Simulation summary

compound	system	functional	remark	thermochemical threshold E_th(0 K) [eV]
formation of the loosely bound complex ScCl₂(AsH₃)⁻ and a free Cl atom by DEA to ScCl₃(AsH₃) in the gas phase	-	CCSD(T)//ωB97X-D3(BJ)	not checked against measurements; spin-contaminated	4.41
gas-phase dissociative ionization e⁻ + SiF3(NMe2) → SiF3 + NMe2⁺ (rearranged) + 2 e⁻	-	B2GP-PLYP-D3(BJ)//ωB97X-D3(BJ)	not checked against measurements	10.23
the gas-phase dissociative ionization e⁻ + WO2H(OiPr) → WO2H⁺ + OiPr + 2 e⁻	-	CCSD(T)//ωB97X-D3(BJ)	not checked against measurements; some of this molecule's thresholds have a large triples correction	14.06
gas-phase dissociative ionization e⁻ + RhCp(vtms)(CO) → RhCp(vtms) + CO⁺ + 2 e⁻	vtms: vinyltrimethylsilane	ωB97M-V//ωB97X-D3(BJ)	not checked against measurements	15.77
gas-phase ion-pair formation e⁻ + CrO2(OH)(OtBu) → CrO2(OH)⁻ + OtBu⁺ (rearranged) + e⁻	-	r2SCAN-D4//ωB97X-D3(BJ)	not checked against measurements; the double hybrid and the other functionals disagree	7.14
dissociative electron ionisation of an isolated SeCl(NiPr₂) molecule giving neutral Se(NiPr₂), Cl⁺ and 2 outgoing electrons	-	CCSD(T)//ωB97X-D3(BJ)	not checked against measurements	15.39
the gas-phase ion-pair formation e⁻ + AsCl2(OiPr) → AsCl(OiPr)⁺ + Cl⁻ + e⁻	-	PBE0-D3(BJ)//ωB97X-D3(BJ)	not checked against measurements	7.42
gas-phase dissociative electron attachment e⁻ + SiPhF3 → SiPhF2 + F⁻	-	CCSD(T)//ωB97X-D3(BJ)	not checked against measurements	3.72
gas-phase dissociative electron attachment e⁻ + BH(iPr)2 → B(iPr)2⁻ + H	-	B2GP-PLYP-D3(BJ)//ωB97X-D3(BJ)	not checked against measurements	4.19
the gas-phase dissociative ionization e⁻ + Y(OMe)3 → Y(OMe)2⁺ + OCH3 + 2 e⁻	-	CCSD(T)//ωB97X-D3(BJ)	not checked against measurements	10.31
neutral-acac loss channel Mg(OH)(acac) + e⁻ → Mg(OH)⁻ + acac for the isolated molecule	acac: acetylacetonato	r2SCAN-D4//ωB97X-D3(BJ)	not checked against measurements	4.03